{"formula": "tsumoite (BiTe)", "xc": "vdW-DF-cx", "isolated-layer ionization energy IE (work function if metallic) [eV]": 4.59, "ΔE_vac across an isolated layer [eV]": 0.00, "theoretical ΔE_g (free-standing 1L − bulk) [eV]": 0.00, "areal magnetization of an isolated monolayer [μB per nm²]": 0, "exfoliation energy normalised by in-plane area [meV/Å²]": 24.2}
{"formula": "Ni2Te", "sg": "P-3m1", "xc": "r2SCAN+rVV10", "isolated-layer ionization energy IE (work function if metallic) [eV]": 4.26, "ΔE_vac across an isolated layer [eV]": 0.00, "theoretical ΔE_g (free-standing 1L − bulk) [eV]": 0.00, "areal magnetization of an isolated monolayer [μB per nm²]": 0, "exfoliation energy normalised by in-plane area [meV/Å²]": 28.0}
{"formula": "LuHBr", "sg": "R-3m", "xc": "PBE", "isolated-layer ionization energy IE (work function if metallic) [eV]": 3.00, "ΔE_vac across an isolated layer [eV]": 0.00, "theoretical ΔE_g (free-standing 1L − bulk) [eV]": 0.00, "areal magnetization of an isolated monolayer [μB per nm²]": 0, "exfoliation energy normalised by in-plane area [meV/Å²]": 0.50}
{"formula": "Mg6Sr4Li2N7", "sg": "P3m1", "xc": "r2SCAN+rVV10", "isolated-layer ionization energy IE (work function if metallic) [eV]": 3.44, "ΔE_vac across an isolated layer [eV]": 0.75, "theoretical ΔE_g (free-standing 1L − bulk) [eV]": 0.00, "areal magnetization of an isolated monolayer [μB per nm²]": 0, "exfoliation energy normalised by in-plane area [meV/Å²]": 58.5}